First-principles data

We ran r2SCAN+D3(BJ)-ATM on a Cl atom occupying a N lattice site (site 3 of 3) in TaNbCN [P3m1] (on 1 of 12 sublattice sites) and found that its density of states within about 0.4 eV of the Fermi level is 0.356 states/eV per atom.

When an Al atom occupying a Cr lattice site in CrSnO2 [P63/mmc] (on 1 of 8 sublattice sites) is calculated with HSE, the density of states within about 0.4 eV of the Fermi level is 0.108 states/eV per atom, the spin polarisation near the Fermi level is 2.63 %, the net spin moment of the cell is 20.63 μB and the largest spin moment on one atom is 2.662 μB.

When a neutral Al vacancy (next to 10 Al) in LaFeAl11 [P-1] (26-atom cell) is calculated with HSE, the density of states within about 0.4 eV of the Fermi level is 0.344 states/eV per atom.

We ran HSE12s on CaCuO2 [Cmcm] and found that its density of states within about 0.4 eV of the Fermi level is 0.116 states/eV per atom.

We ran r²SCAN on Nb substituting for Zr (site 2 of 2) in HfZr4N5 [I4/mmm] (25% Nb) (remark: doubtful: the average over energy may be far from the value at the Fermi level itself, and can even change the other way) and found that its density of states within about 0.4 eV of the Fermi level is 0.318 states/eV per atom.

When a neutral W vacancy (next to 8 W) in NbW5Mo2 [I4/mmm] (32 atoms per supercell) is calculated with r²SCAN, the density of states within about 0.4 eV of the Fermi level is 0.495 states/eV per atom.

When a Zn atom occupying a Si lattice site (6-fold site) in Nb10Si7 [P-31m] (on 1 of 14 sublattice sites) is calculated with r²SCAN, the density of states within about 0.4 eV of the Fermi level is 0.470 states/eV per atom.

When TiNi2Al5 [P2/m] is calculated with r²SCAN, the density of states within about 0.4 eV of the Fermi level is 0.548 states/eV per atom.

We ran vdW-DF2 on a neutral La vacancy (14-fold site) in La3AgN [Cmcm] (30 atoms per supercell) and found that its density of states within about 0.4 eV of the Fermi level is 0.955 states/eV per atom.

We ran optPBE-vdW on an I atom occupying a Se lattice site in HfTaS2Se2 [P-3m1] (on 1 of 8 sublattice sites) and found that its density of states within about 0.4 eV of the Fermi level is 0.331 states/eV per atom.

We ran r²SCAN on an Al atom occupying a Ta lattice site in Ta2GaC MAX phase (on 1 of 16 sublattice sites) and found that its density of states within about 0.4 eV of the Fermi level is 0.321 states/eV per atom.

When a Cd atom occupying a Ga lattice site in LaRu2Ga2B [P4/mmm] (on 1 of 8 sublattice sites) is calculated with HSE, the density of states within about 0.4 eV of the Fermi level is 0.272 states/eV per atom.

When neutral interstitial H in Zr5Pb3 [P63/mcm] (32 atoms per supercell) is calculated with v2-sregTM, the density of states within about 0.4 eV of the Fermi level is 0.750 states/eV per atom.

When Sb substituting for S (next to 3 Sn) in VSn3S4Se4 [P2/m] (1 in 8) is calculated with r2SCAN+D3(BJ), the density of states within about 0.4 eV of the Fermi level is 0.203 states/eV per atom, the spin polarisation near the Fermi level is 40.06 %, the net spin moment of the cell is 2.959 μB and the largest spin moment on one atom is 1.689 μB.

When neutral antisite Pd on the Ni sublattice (site 1 of 3) in Hf2PdNi3Al2 [P-4m2] (32 atoms per supercell) is calculated with r2SCAN+rVV10, the density of states within about 0.4 eV of the Fermi level is 0.593 states/eV per atom.

When a Fe atom occupying a Pt lattice site in Zr3Pt2AuAl3 [P31m] (on 1 of 6 sublattice sites) is calculated with HISS, the density of states within about 0.4 eV of the Fermi level is 0.245 states/eV per atom.

When Ag2Zn3Al2 [C2/m] is calculated with DFT-LDA, the density of states within about 0.4 eV of the Fermi level is 0.327 states/eV per atom.

When a Zn atom occupying a Ga lattice site in Sc4Au2CuGa [R-3m] (on 1 of 4 sublattice sites) is calculated with r²SCAN, the density of states within about 0.4 eV of the Fermi level is 0.671 states/eV per atom.

When MgAg2Zn [P4/mmm] is calculated with HSE, the density of states within about 0.4 eV of the Fermi level is 0.239 states/eV per atom.

When Zr2Ti2MoC4 [Cm] is calculated with TASK, the density of states within about 0.4 eV of the Fermi level is 0.405 states/eV per atom.

When a neutral Zn vacancy in Mg7Zn [P-6m2] (48 atoms per supercell) is calculated with SCAN+rVV10 (remark: doubtful), the density of states within about 0.4 eV of the Fermi level is 0.318 states/eV per atom.

When Al substituting for B (site 3 of 4) in FeCo2NiB4 [Pm] (1 in 16) is calculated with r²SCAN, the density of states within about 0.4 eV of the Fermi level is 0.342 states/eV per atom.

We ran BEEF-vdW on Sc6As2Se3S [C2] and found that its density of states within about 0.4 eV of the Fermi level is 0.506 states/eV per atom and its energy of mixing from Sc3AsSe2 and Sc3AsS2 in the Immm structure is 1.123 meV/atom.

When a neutral Si vacancy (next to 2 Ge, 3 Mo, 3 Si and 2 Ta) in Ta2MoGe2Si4 [C2] (27 atoms per supercell) is calculated with GGA-PBEsol, the density of states within about 0.4 eV of the Fermi level is 0.344 states/eV per atom.